Calculated properties

Formula	Symmetry	System	Theory	Remark	Result
single Ir adatom at an Ru-substituted B-type step of Ir(111), with every second edge atom replaced by Ru	-	-	transition-state theory on r²SCAN+rVV10 with PBEsol's prefactor	this method missed its lab check on barriers; the slab's magnetism may be an artefact; the added element's arrangement is assumed; the prefactor is assumed, and may be tenfold off	push-out rate per path for descending the step at 25 °C 730000 s⁻¹; push-out rate per path for descending the step at 100 °C 1.5e+07 s⁻¹; push-out rate per path for descending the step at 250 °C 4.6e+08 s⁻¹; push-out rate per path for descending the step at 400 °C 3.1e+09 s⁻¹
gaseous Mo(OAc)2⁻	-	sextet, anion of: bis(acetato)molybdenum	ωB97X-D3(BJ)	a ground state's spin is unsure	ZPE 2.747 eV
gaseous Pd(acac)	-	name: (acetylacetonato)palladium	ωB97X-D3(BJ)	-	Hirshfeld charge q(Pd) 0.46 e; net charge on the acac moiety from Hirshfeld population analysis -0.46 e; Hirshfeld spin on Pd 0.81; Hirshfeld spin population on the acetylacetonato ligand 0.19
amorphous In-Ga-Zn-O (In:Ga:Zn = 4:1:1)	-	H atom (neighbours In at 1.86 Å (which has 5 O), In at 1.90 Å (5 O); nearest O at 2.35 and 2.46 Å) at an O vacancy holding one H (charge 0; as H on metal; the missing O was bonded to 3 In and 1 Ga; nearest metals In at 1.8 Å, In at 1.9 Å, In at 2.5 Å, In at 3.3 Å and In at 3.4 Å)	HSE06 on r²SCAN geometries	not checked against measurements; a learned potential made the glass; it may ionize in a larger cell; this form is never the stable one in HSE06	isotropic ¹H HFCC 13.7 MHz; smallest-magnitude principal value of the ¹H hyperfine tensor 12.4 MHz; ¹H hyperfine coupling tensor principal component (intermediate in magnitude) 13.0 MHz; ¹H hyperfine coupling tensor principal component (largest in magnitude) 15.5 MHz
isolated Mo adatom on Cu(111) with 25% Zn in the top layer	-	-	r²SCAN+rVV10	not checked against measurements; the added element's arrangement is assumed	activation energy for adatom hopping along the easiest direction 0.196 eV
reaction [Ir(OH)<sub>5</sub>(H<sub>2</sub>O)]⁻(aq) ⇌ [Ir(OH)<sub>6</sub>]²⁻(aq) + H⁺(aq)	-	-	r²SCAN-D4/SMD//B3LYP-D4 with 12 explicit outer waters	the same calculation in ωB97M-V/SMD missed its lab check; the method's mean absolute error on like measurements is 2.6 log units	ionisation constant pKa at 25 °C 6.6
Al3Ni	Pnma	(111) top surface, current in that plane and perpendicular to [10-1], single crystal with fully diffuse surfaces	r²SCAN + a Boltzmann size-effect model	not checked against measurements; its bulk resistivity comes from a calculation that missed its lab check	line resistivity at 295 K (5 nm CD, aspect ratio 1) 35.9 μΩ·cm; line resistivity at 295 K (10 nm CD, aspect ratio 1) 24.7 μΩ·cm; line resistivity at 295 K (20 nm CD, aspect ratio 1) 18.7 μΩ·cm
fluorinated alpha-Al<sub>2</sub>O<sub>3</sub>(0001), 15.3 F/nm²	-	reaction Al* + 3 F* + 2 NH3(g) → Al vacancy + AlF3(NH3)2(g) at a top Al atom (originally bonded to 3 O and 3 F), surface unit cell of 1.37 nm²	HSE06-D3(BJ)//r²SCAN+rVV10	not checked against measurements	ΔE<sub>overall</sub> per atom removed 1.89 eV
C<sub>2</sub>H<sub>5</sub>* → C<sub>2</sub>H<sub>4</sub>* + H* on Al/Ni-terminated NiAl(110)	-	-	RPBE//rev-vdW-DF2	-	forward barrier E<sub>a</sub>,fwd, referenced to the adsorbed reactant 0.94 eV
borophosphosilicate glass with three B and two P to 14 Si (modelled as Si28B6P4O75)	-	reaction P-O + HF → P-F + H-O of one molecule with one P-O bond, at one 1.56 Å bond picked for a low transition state, with the attacked P bonded to 4 O, and the leaving O to 1 P and 1 Si at an angle of 147° to the bond	PBE0-D3(BJ) on r²SCAN+rVV10 geometries	the same calculation in r2SCAN+rVV10 missed its lab check on reaction energies; the glass is a bond-switching model	reaction energy ΔE referenced to the isolated molecule and the bare glass, negative if favorable -0.43 eV
one Cl atom on free-standing pristine monolayer 1H-WS2	-	-	HSE06-D3(BJ) on r²SCAN+rVV10 geometries	r2SCAN+rVV10 missed the one such barrier measured; the atom probably desorbs more easily than it passes; partly strain, at r2SCAN+rVV10's lattice constant	sheet-crossing barrier E<sub>b</sub> referenced to the landing site 8.38 eV
amorphous phase of GeO<sub>2</sub>	-	reaction Ge-O + H2O → Ge-OH + H-O of one molecule with one Ge-O bond, local geometry of one site picked for low-energy transition and final states: 1.77 Å bond from the attacked Ge (4 O ligands) to the leaving O (bound to 2 Ge, 114° apart)	transition-state theory on r²SCAN+rVV10	not checked against measurements; a learned potential made the glass; no tunnelling or back reaction	log₁₀(k<sub>0</sub>/s⁻¹) at 25 °C, with the zero-point term absorbed into the prefactor k<sub>0</sub> 14.9; log₁₀ of the elementary-step rate constant in s⁻¹ once the molecule has reached the bond, at 400 °C 10.0; log10(r/s⁻¹) for the per-bond rate r at 400 °C and an equilibrium gas pressure of 1 bar 5.7; log₁₀(k<sub>0</sub>/s⁻¹) at 400 °C, with the zero-point term absorbed into the prefactor k<sub>0</sub> 14.0; log₁₀ of the elementary-step rate constant in s⁻¹ once the molecule has reached the bond, at 900 °C 11.4; log10(r/s⁻¹) for the per-bond rate r at 900 °C and an equilibrium gas pressure of 1 bar 5.4
Nb in place of one Al atom 4.9 Å below the Al/Sc-terminated Al3Sc(111) surface	-	-	r²SCAN+rVV10 on rescaled rev-vdW-DF2 geometries	the same calculation in rev-vdW-DF2 missed its lab check on pure metals	substitution energy E<sub>sub</sub> (Nb on the Al site, elemental solid reference states) 1.22 eV
P_W defect 3.1 Å beneath the Si-terminated surface of tetragonal WSi<sub>2</sub>(112)	-	-	RPBE on rescaled rev-vdW-DF2 geometries	the same calculation in rev-vdW-DF2 missed its lab check on pure metals; metastable, as a structure with a displaced host atom lies lower	ΔE<sub>sub</sub> (P from PH<sub>3</sub>(g) − 3/2 H<sub>2</sub>(g), W to W(s)) 3.44 eV; E<sub>seg</sub> (vs. equivalent site 5.1 Å deep, negative when this site is preferred) -0.61 eV
the aqueous equilibrium [NbO(OH)4(H2O)]⁻ + C4H6O6 ⇌ [NbO(C4H4O6)(OH)2]⁻ + 3 H2O	-	ligand, in any protonation state: L-tartrate	PBE0-D3(BJ)/SMD//B3LYP-D4 with 12 explicit outer waters	not checked against measurements, and ωB97M-V/SMD's mean absolute error on binding constants is 1.8 log units	log K at 25 °C 10.5
the reaction Rh(C2H5)F5* + H* → RhF5* + C2H6* on Rh(111)	-	-	harmonic transition-state theory on rev-vdW-DF2	this method missed its lab check on barriers; only an estimate, as no saddle converged	log10 of the forward rate constant in site⁻¹ s⁻¹ at 200 °C and unit coverages -1.5; log10 of the forward rate constant in site⁻¹ s⁻¹ at 300 °C and unit coverages 1.1; log10 of the forward rate constant in site⁻¹ s⁻¹ at 400 °C and unit coverages 2.9; base-10 logarithm of the per-site reverse rate constant in s⁻¹ at 300 °C and unit coverages -3.1